trigonal InSb (indium monoantimonide) in P3m1, substitutional tellurium impurity at the antimony site, substitution level 1/18 by SCAN+rVV10 (remark: doubtful) → substitution energy -0.05 eV
ilmenite-type lithium metaniobate in R-3, substitutional iron impurity at the lithium site, substitution level 1/8 by DFT (PBEsol) → substitution energy 3.84 eV
triclinic BiTeSe4 in P-1, substitutional tin impurity at the bismuth site, substitution level 1/6 by rVV10 → substitution energy -0.46 eV
hexagonal BaRh2In9 in P6/mmm, substitutional silver impurity at the rhodium site, substitution level 1/4 by DFT (PBEsol) → substitution energy 1.87 eV
Co5Sn7 in I4mm, Fe substituting for Co (9-fold site), 1 in 15 by DFT (PBEsol) → substitution energy 0.43 eV
tetragonal Ga4BAs5 in I-4, substitutional bismuth impurity at the arsenic site (next to 4 Ga), substitution level 1/15 by rSCAN (remark: doubtful: it includes the strain energy of another functional's geometry) → substitution energy 1.63 eV
orthorhombic CaY2Se4 in Imma, substitutional chlorine impurity at the selenium site (4-fold site), substitution level 1/32 by DFT (r2SCAN) (remark: doubtful) → substitution energy -0.42 eV
orthorhombic platinum monosilicide, substitutional silver impurity at the silicon site, substitution level 1/16 by DFT (PBEsol) → substitution energy 0.73 eV
orthorhombic In2S3 (diindium trisulfide) in Pbam, substitutional phosphorus impurity at the sulfur site (site 2 of 3), substitution level 1/24 by HSE06+D3(BJ) (remark: doubtful: it includes the strain energy of another functional's geometry) → substitution energy 2.24 eV
orthorhombic Ca2Zn3Ga4Si in C222, substitutional lithium impurity at the gallium site (site 2 of 3), substitution level 1/12 by PET-MAD-S 1.6 (machine-learned potential) → substitution energy 0.12 eV
orthorhombic MgHOF in Pnma, substitutional nitrogen impurity at the oxygen site, substitution level 1/8 by LAK (remark: doubtful: it includes the strain energy of another functional's geometry) → substitution energy 5.32 eV
B2 PdCu in Pm-3m, substitutional titanium impurity at the palladium site, substitution level 1/16 by DFT (PBEsol) → substitution energy -1.25 eV